DFT results

* alpha-cristobalite SiO$_{2}$ (101) surface, single silanol coverage 4.9 /nm², reaction O-Co(EtCp)* + H2O → O-Co(OH)* + EtCpH (co-reactant's ligand exchange; following O-H* + Co(EtCp)2 → O-Co(EtCp)* + EtCpH; the grafted Co is bonded to one O and one OH of the surface), surface supercell of 1.63 nm²: HSE06-D3(BJ)//r2SCAN+rVV10 (remark: not checked against measurements; its electronic state is in doubt) E$_{ads}$ of the unreacted molecule (negative = bound) -0.41 eV
* H-terminated Ge(111) (one H per surface Ge atom), etch step (*Ge)SiCl3 + HCl(g) → *GeH + SiCl4(g) (HCl breaking the last Si-Ge back bond), in-plane cell area of 1.25 nm²: HSE06-D3(BJ)//r2SCAN+rVV10 (remark: not checked against measurements) adsorption energy ΔE$_{ads}$ of the unreacted species (more negative = more strongly bound) -0.24 eV, E$_{rxn}$ (non-interacting products minus non-interacting reactants) -0.03 eV, energy change on forming the adsorbed products from the separated reactants -0.42 eV, E$_{des}$ of the gaseous product 0.40 eV
* H-terminated Si(110) (one H per surface Si atom), etch step (*Si)(*SiH)2Si• + CH3F(g) → (*Si)(*SiH)2SiF + CH3(g) (the dangling bond taking F from CH3F), in-plane cell area of 1.25 nm²: rev-vdW-DF2//r2SCAN+rVV10 (remark: not checked against measurements) adsorption energy ΔE$_{ads}$ of the unreacted species (more negative = more strongly bound) -0.17 eV, E$_{rxn}$ (non-interacting products minus non-interacting reactants) -0.77 eV, energy change on forming the adsorbed products from the separated reactants -0.90 eV, E$_{des}$ of the gaseous product 0.13 eV
* hydroxylated m-HfO$_{2}$(001) with 7.6 bridging OH groups per nm², reaction O-H* + Ta(NMe2)5 → O-Ta(NMe2)4* + HNMe2 (first ligand exchange), surface supercell of 1.06 nm²: ωB97M-V//r2SCAN+rVV10 (remark: not checked against measurements) E$_{ads}$ of the unreacted molecule (negative = bound) -1.34 eV, reaction energy with both reactants and products at infinite separation -1.19 eV, reaction energy for the lowest-energy site found, between separated reactants and separated products -1.98 eV, pre-desorption reaction energy, from separated reactants to adsorbed products -1.42 eV, desorption energy of the volatile product 0.23 eV
* (0001) surface of β-Si$_{3}$N$_{4}$ with 6.0 NH$_{2}$ nm⁻² and 6.0 NH nm⁻², etch step (*N)2(*NH)SiF + HF(g) → (*N)2SiF2···*NH2 (HF adding across the Si-N back bond (to *NH)), cell area 1.50 nm²: ωB97M-V//r2SCAN+rVV10 (remark: not checked against measurements) adsorption energy E$_{ads}$ prior to reaction, with negative values for exothermic adsorption -0.66 eV, reaction energy referenced to the separated reactants 0.25 eV, best-site reaction energy, ΔE$_{r}$, with the separated reactants as the zero of energy 0.21 eV